Computed values

AMSET without the carriers' screening of phonons (r2SCAN's bands fitted to HSE06's, with spin-orbit coupling) predicts that Ba4Zn4Sn18Ge [I-43m, #217] (temperature: 600, bands: hse06, carriers: holes, doping: 19) has a fraction of hole scattering due to polar phonons in the pure crystal at 600 K of 78 %, an intrinsic hole–polar-phonon scattering rate at 600 K of 67.6 per ps, a hole conductivity σp from AMSET (10¹⁹ holes/cm³, 600 K) of 51 S/cm and a thermoelectric power from AMSET for 10¹⁹ holes/cm³ at 600 K of 198 uV/K.

AMSET without the carriers' screening of phonons (r2SCAN's bands fitted to HSE06's, with spin-orbit coupling) predicts that ScSeS [P-1, #2] has a fraction of hole scattering due to polar phonons in the pure crystal at 600 K of 92 %, a thermoelectric power factor (PF) anisotropy ratio, best/worst axis, with hole doping optimized for the best axis (AMSET, T = 600 K) of 16.4, a peak thermoelectric power factor (PF) for holes along the most favorable axis calculated with AMSET at 600 K of 29.0 μW/(cm K²), a hole conductivity σp from AMSET (10¹⁹ holes/cm³, 600 K) of 26 S/cm and a hole drift mobility μ computed using AMSET at a carrier density of 10¹⁹ cm⁻³ and 600 K of 16 cm²/(V s).

AMSET without the carriers' screening of phonons (r2SCAN's bands fitted to HSE06's, with spin-orbit coupling) predicts that SrNb2O4 [Pbcm] has a fraction of hole scattering due to polar phonons in the pure crystal at 600 K of 98 %, a thermoelectric power factor (PF) anisotropy ratio, best/worst axis, with hole doping optimized for the best axis (AMSET, T = 600 K) of 2.1, a peak thermoelectric power factor (PF) for holes along the most favorable axis calculated with AMSET at 600 K of 5.2 μW/(cm K²), a hole conductivity σp from AMSET (10¹⁹ holes/cm³, 600 K) of 27 S/cm and a hole drift mobility μ computed using AMSET at a carrier density of 10¹⁹ cm⁻³ and 600 K of 17 cm²/(V s).

AMSET without the carriers' screening of phonons (r2SCAN's bands fitted to HSE06's, with spin-orbit coupling) predicts that CuZn2Au3Si2Te8 [P-4, #81] has a fraction of hole scattering due to polar phonons in the pure crystal at 600 K of 95 %, a thermoelectric power factor (PF) anisotropy ratio, best/worst axis, with hole doping optimized for the best axis (AMSET, T = 600 K) of 1.1, a peak thermoelectric power factor (PF) for holes along the most favorable axis calculated with AMSET at 600 K of 19.1 μW/(cm K²), a hole conductivity σp from AMSET (10¹⁹ holes/cm³, 600 K) of 86 S/cm and a hole drift mobility μ computed using AMSET at a carrier density of 10¹⁹ cm⁻³ and 600 K of 54 cm²/(V s).

AMSET without the carriers' screening of phonons (r2SCAN's bands fitted to HSE06's, with spin-orbit coupling) predicts that Cd4Te3S [Pmm2, #25] has a fraction of hole scattering due to polar phonons in the pure crystal at 600 K of 92 %, a thermoelectric power factor (PF) anisotropy ratio, best/worst axis, with hole doping optimized for the best axis (AMSET, T = 600 K) of 4.5, a peak thermoelectric power factor (PF) for holes along the most favorable axis calculated with AMSET at 600 K of 11.5 μW/(cm K²), a hole conductivity σp from AMSET (10¹⁹ holes/cm³, 600 K) of 24 S/cm and a hole drift mobility μ computed using AMSET at a carrier density of 10¹⁹ cm⁻³ and 600 K of 15 cm²/(V s).

AMSET without the carriers' screening of phonons (r2SCAN's bands fitted to HSE06's, with spin-orbit coupling) predicts that Cu3HgZn2GaSiTe8 [P222, #16] has a fraction of hole scattering due to polar phonons in the pure crystal at 600 K of 95 %, a thermoelectric power factor (PF) anisotropy ratio, best/worst axis, with hole doping optimized for the best axis (AMSET, T = 600 K) of 1.3, a peak thermoelectric power factor (PF) for holes along the most favorable axis calculated with AMSET at 600 K of 16.2 μW/(cm K²), a hole conductivity σp from AMSET (10¹⁹ holes/cm³, 600 K) of 67 S/cm and a hole drift mobility μ computed using AMSET at a carrier density of 10¹⁹ cm⁻³ and 600 K of 42 cm²/(V s).

AMSET without the carriers' screening of phonons (r2SCAN's bands fitted to HSE06's, with spin-orbit coupling) gives Zn11SiSb9As [P1, #1] (temperature: 600, bands: hse06, carriers: holes, doping: 19) a fraction of hole scattering due to polar phonons in the pure crystal at 600 K of 90 %, an intrinsic hole–polar-phonon scattering rate at 600 K of 30.4 per ps, a hole conductivity σp from AMSET (10¹⁹ holes/cm³, 600 K) of 183 S/cm and a thermoelectric power from AMSET for 10¹⁹ holes/cm³ at 600 K of 301 uV/K.

AMSET without the carriers' screening of phonons (r2SCAN's bands fitted to HSE06's, with spin-orbit coupling) predicts that ScInSe2 [R-3m, #166] (temperature: 600, bands: hse06, carriers: holes, doping: 19) has a fraction of hole scattering due to polar phonons in the pure crystal at 600 K of 96 %, an intrinsic hole–polar-phonon scattering rate at 600 K of 169.5 per ps and a thermoelectric power from AMSET for 10¹⁹ holes/cm³ at 600 K of 217 uV/K.